Calculated properties

We ran r2SCAN on HSE06 geometries on an Al-for-Mg substitution paired with a N-for-O substitution (AlMg–NO) in MgO [Fm-3m, No. 225] (charge +1, spin 1/2, about C2v symmetry, nucleus: Mg with 5 O at 2.05 to 2.13 Å and 1 N at 2.16 Å, 2.16 Å from the atom with the most spin, mean of 4 alike) and found that its e²qQ/h for ²⁵Mg is 1.64 MHz and its Voronoi spin population of the atom is 0.014 electrons.